RPBE on r2SCAN geometries predicts that Cr diffusion via vacancies in Ti2N (space group No. 136) (replacing titanium, with a titanium-site vacancy as its partner) has a magnetic moment of Cr in the lowest-energy state of 1.19 Bohr magnetons.